Simulation summary

compound; case; functional; remark; result
unpassivated Al(111) surface; reaction HfCl4 → HfCl3* + Cl* (dissociative adsorption), 1.10 nm² cell; transition-state theory on rev-vdW-DF2//r2SCAN+rVV10; r2SCAN+rVV10 missed its lab check on barriers; "common logarithm of the rate constant in s⁻¹ for the adsorbed reactant to cross the barrier at 100 °C 8.7; common logarithm of the rate constant in s⁻¹ for the adsorbed reactant to cross the barrier at 200 °C 9.6; common logarithm of the rate constant in s⁻¹ for the adsorbed reactant to cross the barrier at 300 °C 10.2; common logarithm of the rate constant in s⁻¹ for the adsorbed reactant to cross the barrier at 400 °C 10.6"
gas-phase dissociation disilazane → NSi2H6 + H; -; B2GP-PLYP-D3(BJ)//ωB97X-D3(BJ); not checked against measurements; bond dissociation energy (BDE) at 0 K 4.63 eV
a-SiO2 (4.1 OH/nm²); Al atom (bonded to H and 2 C, and to O of the surface) of intact adsorbed AlHMe2, coverage 0.69 per nm²; r2SCAN ΔSCF on r2SCAN+rVV10 geometries; "not checked against measurements; one small patch, and a learned potential made the glass; the surface is metastable, as it has a lower form; at best metastable, as a reacted form is lower"; "core-level Al 2p3/2 binding-energy shift (relative to Al bonded to H and 2 C in gaseous AlHMe2) -1.63 eV; initial-state part of the Al 2p3/2 shift (relative to Al bonded to H and 2 C in gaseous AlHMe2) -0.69 eV; final-state (screening) part of the Al 2p3/2 shift (relative to Al bonded to H and 2 C in gaseous AlHMe2) -0.94 eV"
gas-phase ion-pair formation e⁻ + Ru(cod) → Ru⁻ + cod⁺ + e⁻; cod: 1,5-cyclooctadiene; PBE0-D3(BJ)//ωB97X-D3(BJ); "not checked against measurements; an atom's spin-orbit lowering may be too small"; 0 K thermochemical limit for the reaction 10.56 eV
reaction Nb(N(CH3)2)5(g) + Si2H6(g) → NbSi2(s) + 5 CH3NCH2(g) + 11/2 H2(g); -; CCSD(T) with measured sublimation enthalpies and rev-vdW-DF2's formation energy of the solid; -; ΔH_298K for the reaction 3.09 eV
reaction Al(CH3CH(CH2)CH3)3(g) + Ti(C6H6)2(g) → TiAl(s) + 21/8 CH3C(CH2)CH3(g) + 9/2 CH3CCH(g); -; RPBE//rev-vdW-DF2; this method missed its lab check, putting depositions too far uphill; "reaction energy from total electronic energies 7.11 eV; Gibbs free energy of reaction at 200 °C and 1 bar partial pressure of each gas 2.16 eV; Gibbs free energy of reaction at 300 °C and 1 bar partial pressure of each gas 1.22 eV; Gibbs free energy of reaction at 400 °C and 1 bar partial pressure of each gas 0.29 eV"
clean (111) facet of Cu; "reaction Ru(EtCp)2 → C14H17Ru* + H* (by C-H scission; Ru(EtCp)2 = bis(ethylcyclopentadienyl)ruthenium) at a full inhibitor layer of 1,3-dimethylimidazol-2-ylidene (bound by IMe → C5H7N2* + ½ H2; 3.4 per nm²), less one molecule per cell,, 1.48 nm² cell"; rev-vdW-DF2//r2SCAN+rVV10; "not checked against measurements; an unconfirmed saddle"; "transition-state energy relative to the separated reactants 1.10 eV; activation energy Ea referenced to the adsorbed state 1.83 eV; ΔETS = ETS(with inhibitor) − ETS(without inhibitor), best site on each surface 0.76 eV"
tetragonal SnO2 (P42/mnm) with 6.25% of the Sn atoms replaced by As (1.7×10²¹ cm⁻³); periodic array of neutral dopants, at the undoped r2SCAN lattice, no spin-orbit coupling; HSE06 on r2SCAN geometries; not checked against measurements; "unfolded spectral weight at the Fermi wave vector kF 60 %; fraction of the band's weight on arsenic at the Fermi surface 19 %; projected weight of the undoped band on the atom to be replaced, at the Fermi surface 3.3 %"
one Rh atom on free-standing pristine monolayer 1H-NbS2; -; r2SCAN+rVV10 on rev-vdW-DF2 geometries; "not checked against measurements; noisy, as this method makes the sheet falsely magnetic"; "cross-layer diffusion barrier starting at the landing site 2.37 eV; energy barrier for passing through the monolayer from its lowest-energy site 3.04 eV"
gaseous BCl3(NH3); name: amminetrichloroboron; PBE0-D3(BJ)//ωB97X-D3(BJ); not checked against measurements; "VIE 10.13 eV; adiabatic ionisation energy 9.83 eV"
the gas-phase ion-pair formation e⁻ + SiMe3(NCO) → SiMe2(NCO)⁺ + CH3⁻ + e⁻; -; ωB97M-V//ωB97X-D3(BJ); not checked against measurements; 0 K thermochemical limit for the reaction 10.37 eV
amorphous MoO3 surface bearing 4.1 OH groups per square nanometer, a model of the native oxide on Mo metal; "reaction C3H9OSi* + H* → C3H10OSi at a full inhibitor layer of (dimethylamino)trimethylsilane (bound by SiMe3(NMe2) + H* → SiC3H9* + C2H7N; 2.7 per nm²), 1.46 nm² cell"; rev-vdW-DF2//r2SCAN+rVV10; "r2SCAN+rVV10 missed its lab check on layers' densities and losses; an approximate top, which may be no true saddle; one patch of a glass that a learned potential made"; activation barrier 0.99 eV
S-site-doped 2H-WS2 (P63/mmc) with an atomic ratio N/(S + N) of 1.56% (5.7×10²⁰ cm⁻³); bulk layered crystal, periodic array of neutral dopants, at the undoped r2SCAN+rVV10 lattice, no spin-orbit coupling; LAK on r2SCAN+rVV10 geometries; not checked against measurements; "doping-induced energy shift of the bottom level of the split CB edge manifold 0.032 eV; spectral weight carried by the lowest level arising from the conduction-band-edge splitting 73 %; conduction band edge shift ΔEc on doping (second-lowest split level) 0.097 eV; spectral weight of the second-lowest level formed by splitting of the conduction band edge Ec 22 %"
β-ZrF4(100) slab; ligand transfer F* + SiCl2(CH3)2 → Cl* + SiFCl(CH3)2, which hands Cl to a top Zr atom (originally bonded to 6 F), 1.54 nm² cell; ωB97M-V//r2SCAN+rVV10; r2SCAN+rVV10 missed its lab check on barriers; "activation energy Ea, referenced to the adsorbed state 1.07 eV; transition-state energy relative to the separated reactants 0.15 eV; transition-state energy relative to the adsorbed products 1.06 eV; max_(i<j) (Ej − Ei) along the reaction path, including desorption 1.07 eV"
a free-standing (010) film of 6 cation layers cut from polar orthorhombic (Pca21) ZrO2; polar axis c, with 1 NH3 taken up on each face per 27 Å² cell; r2SCAN+rVV10; not checked against measurements; "effective coordination number in cation layer 1 from the surface, averaged over both faces 6.0; effective coordination number in cation layer 2 from the surface, averaged over both faces 6.8; effective coordination number in cation layer 3 from the surface, averaged over both faces 6.8"
the gas-phase reaction CH3CHNC(CH3)NC(CH2)CH3 → CH3CHNCNC(CH2)CH3 + CH3; -; a collision-limit estimate on ωB97M(2)//PBE0-D3(BJ) with Lindemann falloff; not checked against measurements; common logarithm of an upper bound to k in s⁻¹ at 300 °C, N2 bath gas at 100 Pa -12.4